Computed values

Calculations on Hf5CuSn3 in P63/mcm with r2SCAN meta-GGA yield a volume of 20.4 Å³ per atom.
With PBE surface energies in the Wulff construction, we obtain for L1_2 Ga3Sc at Sc richness 0.2 a share of {100} facets of 52.6 % and a share of the leading facets of 52.6 %.
With the Bethe-Salpeter equation (on r2SCAN's bands), we obtain for rhombohedral ZrNCl in R-3m (gap: HSE06) a binding energy of the lowest singlet exciton by the Bethe-Salpeter equation of 0.425 eV and a height of the lowest singlet exciton above the lowest triplet of 41.0 meV.
With our DFT code (r2SCAN), we obtain for GaN, doped with 10^16.5 cm⁻³ Mg, grown at 1150 °C with anion share 1 and 10^−1 bar of hydrogen, annealed at 800 °C (remark: hydrogen from H2 or its compound with the anion, whichever gives it the lower chemical potential) a Fermi level at 300 K of 0.230 eV.
With RPBE, we obtain for a cubic RhIrP(1 1 0) slab in F-43m an adsorption energy of H by RPBE of -0.40 eV, an adsorption energy of S by RPBE of -1.01 eV and an adsorption energy of H less that of S by RPBE of 0.61 eV.
With r2SCAN meta-GGA, we obtain for trigonal MgAl2Si2 in P-3m1 a volume of 19.1 Å³ per atom.
With r2SCAN meta-GGA, we obtain for orthorhombic Li4SiTe2S2 in Pnma a volume of 22.6 Å³ per atom.
Calculations on tetragonal SrThSc2Si2 in I4mm with GGA-PBEsol yield a magnetic moment of 0.00 μB per atom.
Calculations on H in Ti-doped W (10 ppm Ti, 295 °C) with our DFT code (LDA) yield a trap's binding energy of 0.299 eV, a log10 of the apparent D in m²/s of -8.398, a log10 of the apparent Sieverts' constant in mol/(m³ Pa^½) of -6.41 and a log10 of the permeability in mol/(m s Pa^½) of -14.81.
Calculations on cubic CaIr in Pm-3m with GGA-PBE yield a formation energy of -0.01 eV per atom.
With r2SCAN meta-GGA, we obtain for a hexagonal La3CuTiS7(10-10) slab in P6_3 an ionization energy of 5.71 eV.
Calculations on trigonal LaZrTaO6 in P312 with PBE+D3 yield a formation energy of -3.29 eV per atom.
Calculations on RbI2 in P21/c with r2SCAN+rVV10 yield a formation energy of -1.14 eV per atom.
With r2SCAN meta-GGA, we obtain for tetragonal UNi10Si2 in P4/nmm a volume of 11.7 Å³ per atom.
Calculations on SnSe co-doped with 10^18.52 cm⁻³ Na and 10^18.4 cm⁻³ Pb and grown at 400 °C with an anion share of 1 with our DFT code (r2SCAN) yield a log10 of the holes per cm³ of 19.74, an acceptor level of 0.00104 eV, a log10 of the compensating charge per cm³ of 12.27, a log10 of the solubility per cm³ of 20.18 and a supersaturation of -0.317 eV.
Calculations on monoclinic PdP2Br2 in P2_1/c with r2SCAN meta-GGA yield an exfoliation energy of 4.9 meV/Å².
Calculations on a tetragonal Pt2AuGa(1 0 3) slab in P4/mmm with r2SCAN meta-GGA yield a surface energy of 1.28 J/m².
Calculations on BaNi2Zn in R-3m with r2SCAN meta-GGA yield a density of 6.44 g/cm³, an energy above competing phases of -6 meV/atom, a cohesive energy of 3.35 eV/atom and a states at Fermi level of 0.64 per eV per atom.
With GGA-PBE, we obtain for Zr2Rh in I4/mcm a magnetic moment of 0.00 μB per atom.
With r2SCAN meta-GGA, we obtain for hexagonal CsBa2Ag6 in P6/mmm a magnetic moment of 0.00 μB per atom.
Calculations on RuAl containing 5% rhenium in place of ruthenium with VASP (PBEsol), unrelaxed yield an antiphase boundary energy on the glide plane of 816 mJ/m², an antiphase boundary energy on the cross-slip plane of 1127 mJ/m² and a change of the lattice constant by the solute of 0.223 %.
As measured, MoAl3 (phase not stated) has a band gap of 0 eV (metallic, no gap). Calculations on MoAl3 in Immm with r2SCAN meta-GGA yield a computed band gap of 0.00 eV.
Calculations on an orthorhombic NbRh(0 0 1) slab in Pmma with r2SCAN+rVV10 yield a work function of 4.76 eV.
Calculations on orthorhombic Cs3KCuCl5 in Imm2 with rev-vdW-DF2 yield a density of 3.80 g/cm³ and an energy above competing phases of 33 meV/atom.
Calculations on IrSb in P63/mmc with GGA-PBE yield a volume of 20.0 Å³ per atom.
Experiment gives TaSeS (1T, P-3m1) a band gap of 0 eV (a metal, no gap). With r2SCAN+D4, we obtain for trigonal TaSeS in P3m1 a computed band gap of 0.00 eV.
Calculations on H–Si(NH)–O–Si(NH)–OCH3 dimers with VASP (PBE, half hole) yield a N 1s shift of -1.89 eV and a Si 2p shift of the right atom of 1.80 eV.
With r2SCAN meta-GGA, we obtain for cubic CaGdPt2 in Fm-3m a formation energy of -1.09 eV per atom.
With r2SCAN+rVV10, we obtain for Zr3TiAs4 in Pm-3m a magnetic moment of 0.00 μB per atom.
With r2SCAN+rVV10, we obtain for the (102) surface of La2SbO2 in I4/mmm a surface energy of 0.90 J/m².
With r2SCAN+rVV10, we obtain for cubic Ra2PdAg in Fm-3m a density of 8.46 g/cm³, an energy above competing phases of 75 meV/atom, a cohesive energy of 2.99 eV/atom and a states at Fermi level of 0.48 per eV per atom.
With PET-MAD, we obtain for a hexagonal YNi4Cu(10-10) slab in P-6m2 an adsorption energy of whole N2 by a learned potential, which relaxed the structures of -1.56 eV.